{"compound": "TaWMo4P6", "space_group": "Pmm2", "system": "+0.8% equibiaxial strain in (010)", "method": "PET-MAD-S 1.6 (machine-learned potential)", "energy relative to the unstrained cell [meV/atom]": 1.975, "mean in-plane stress, positive in tension [GPa]": 2.629}
{"compound": "InSc2BN4", "space_group": "Cm", "method": "DFT-PBE", "density [g/cm³]": 3.918, "mean distance to the nearest neighbour [Å]": 1.790, "lattice constant a [Å]": 11.67, "lattice constant b [Å]": 3.602, "lattice constant c [Å]": 6.326, "β of the conventional cell [°]": 120.0}